Within r²SCAN+rVV10, ZrSnPo [P4/nmm] is found to have an electrons per atom (filled shells, Po 6p) of 4.3 and a band centre from the Fermi level (filled shells, Po 6p) of -3.66 eV. Sr2ZnInN [P21/m] was studied in r²SCAN+rVV10, where its electrons per atom (filled shells, N 2p) equals 4.8 and its band centre from the Fermi level (filled shells, N 2p) equals -2.19 eV. Bi₂GaLa₇N₂ [#139] was studied in r²SCAN+rVV10, where its electrons per atom (filled shells, N 2p) equals 3.8 and its band centre from the Fermi level (filled shells, N 2p) equals -3.39 eV. InCu₂La₈ [#12] was studied in r2SCAN meta-GGA, where its electrons per atom (filled shells, In 5s) equals 1.2, its band centre from the Fermi level (filled shells, In 5s) equals -5.28 eV, its electrons per atom (filled shells, In 5p) equals 2.1 and its band centre from the Fermi level (filled shells, In 5p) equals -1.28 eV. Within r²SCAN+rVV10, C₁₄H₁₂CuN₄O₄ [#15] is found to have an electrons per atom (filled shells, Cu 3d) of 9.3, a band centre from the valence band top (filled shells, Cu 3d) of -2.24 eV, an electrons per atom (filled shells, C 2p) of 2.7, a band centre from the valence band top (filled shells, C 2p) of -5.47 eV, an electrons per atom (filled shells, O 2p) of 4.7 and a band centre from the valence band top (filled shells, O 2p) of -3.71 eV. Within r2SCAN meta-GGA, AuPtF₆ [#2] is found to have an electrons per atom (filled shells, Pt 5d) of 7.4, a band centre from the valence band top (filled shells, Pt 5d) of -3.62 eV, an electrons per atom (filled shells, Au 5d) of 9.2, a band centre from the valence band top (filled shells, Au 5d) of -2.18 eV, an electrons per atom (filled shells, F 2p) of 5.5 and a band centre from the valence band top (filled shells, F 2p) of -4.13 eV. CsIn2Bi2 [I4/mmm] was studied in r²SCAN+rVV10, where its electrons per atom (filled shells, Cs 5p) equals 6.0, its band centre from the Fermi level (filled shells, Cs 5p) equals -10.11 eV, its electrons per atom (filled shells, In 5s) equals 1.3, its band centre from the Fermi level (filled shells, In 5s) equals -5.16 eV, its electrons per atom (filled shells, In 5p) equals 1.7 and its electrons per atom (filled shells, Bi 6s) equals 1.7. Within r²SCAN+U+rVV10, CoKBr₂F [#11] is found to have an electrons per atom (filled shells, K 3p) of 6.0, a band centre from the valence band top (filled shells, K 3p) of -11.53 eV, an electrons per atom (filled shells, Co 3d) of 7.2, a band centre from the valence band top (filled shells, Co 3d) of -2.95 eV, an electrons per atom (filled shells, Br 4p) of 5.6 and a band centre from the valence band top (filled shells, Br 4p) of -1.68 eV. AuLaSrGe [#216] was studied in r2SCAN meta-GGA, where its electrons per atom (filled shells, La 5d) equals 2.1, its band centre from the Fermi level (filled shells, La 5d) equals -2.56 eV, its electrons per atom (filled shells, La 4f) equals 0.2, its band centre from the Fermi level (filled shells, La 4f) equals -1.63 eV, its electrons per atom (filled shells, Au 5d) equals 9.7 and its band centre from the Fermi level (filled shells, Au 5d) equals -4.72 eV. Within r²SCAN+U, Ta₃CrBa₄O₁₂ [#229] is found to have an electrons per atom (filled shells, O 2p) of 5.0 and a band centre from the Fermi level (filled shells, O 2p) of -5.98 eV. Gd₂TeSe₂ [#71] was studied in r²SCAN+rVV10, where its electrons per atom (filled shells, Gd 5d) equals 1.8, its electrons per atom (filled shells, Gd 4f) equals 7.1, its band centre from the valence band top (filled shells, Gd 4f) equals -4.71 eV, its electrons per atom (filled shells, Te 5s) equals 1.7, its band centre from the valence band top (filled shells, Te 5s) equals -9.87 eV and its electrons per atom (filled shells, Te 5p) equals 4.6. Within r2SCAN meta-GGA, GaCo₂ScY [#44] is found to have an electrons per atom (filled shells, Ga 4s) of 1.2, a band centre from the Fermi level (filled shells, Ga 4s) of -6.93 eV, an electrons per atom (filled shells, Ga 4p) of 2.6 and a band centre from the Fermi level (filled shells, Ga 4p) of -2.69 eV.